Crystal; System; Method; Remark; Result
fluorinated monoclinic HfO2(001) with 7.6 bridging F per nm²; recoil ejection of HfF from the surface, HfF (bridging ligands included) given a 14.26 eV kick normal to and out of the surface, 4 Hf-O, 1 Hf-F and 1 F-Hf bonds to the surface, Hf lying 1.13 Å below the top atom, 1.06 nm² lateral cell, 0 K, one MD run, desorbing fragment = kicked atoms with retained ligands, minus any that broke loose; r²SCAN molecular dynamics; may be off, as the trajectory didn't conserve energy well; "magnetic moment within the departing fragment's atomic spheres (at 15.18 fs) 0.00 μB; magnetic moment within the departing fragment's atomic spheres (at 31.57 fs) 0.00 μB; magnetic moment within the departing fragment's atomic spheres (at 49.51 fs) 0.00 μB; magnetic moment within the departing fragment's atomic spheres (at 69.26 fs) 0.00 μB; magnetic moment within the departing fragment's atomic spheres (at 98.45 fs) 0.00 μB; magnetic moment within the departing fragment's atomic spheres (at 137.65 fs) 0.00 μB"
reaction of SiBr2Cl2 with HCl to form SiBrCl3 and HBr in the gas phase; -; ωB97M-V//ωB97X-D3(BJ); -; "Eckart tunneling factor at the highest transition state (100 °C) 1.1; Eckart tunneling factor at the highest transition state (200 °C) 1.1; Eckart tunneling factor at the highest transition state (300 °C) 1; Eckart tunneling factor at the highest transition state (400 °C) 1"
H at an interstitial site near the interface between (001)-oriented bixbyite In2O3 and an amorphous Al2O3 overlayer; 2.1 Å on the In2O3 (bixbyite) side of interface 1, bonded to 1 oxygen at charge +1 but to 1 indium at charge -1; r2SCAN; "one site in one model; one charge is only metastable; its depth differs with its charge; the same calculation in HSE06 missed its lab check"; transition level above valence band of bixbyite In2O3 (+1/0) 4.41 eV
Ni(CO)4 adsorbed on I-precovered (5.2 nm⁻²) Si-terminated NiSi2(111); A = 1.15 nm²; optB88-vdW//rev-vdW-DF2; the same calculation in rev-vdW-DF2 missed its lab check on clean surfaces; "adsorption energy (negative if bound) -0.50 eV; change in adsorption energy from the clean surface (positive if weaker) -0.01 eV"